Calculated properties

* GaAlN2 [P3m1], +3% shear strain between [0001] and [1-100]: PET-OMAD-S (machine-learned potential) elastic strain energy 2.900 meV atom⁻¹, shear stress σs 2.812 GPa